formula	functional	result
cubic KTaO3 (100) on perovskite CaSnO3 (010)	r2SCAN+rVV10	work of separation 1.15 J/m²; shortest distance across 2.11 Å; interface dipole -2.62 eV
hexagonal TaS2 (0001) on C49 ZrSi2 (001), coincidence cell 2	r2SCAN+rVV10	work of separation 1.11 J/m²; shortest distance across 2.30 Å; contact potential 1.69 eV